First-principles data

B2 WMo (Pm-3m) | vdW-DF2 | average volume per atom: 16.9 Å³ per atom
TaOSe (Cmmm) | SevenNet-0 (machine-learned potential) | average volume per atom: 16.5 Å³ per atom
Na2TaNbO6 (P4/m), +2% biaxial strain in the (001) plane | GGA-PBE | average volume per atom: 12.7 Å³ per atom
TiNiAl2 (I4/mmm), +4.5% uniaxial strain along [001] | GGA-PBE | average volume per atom: 14.2 Å³ per atom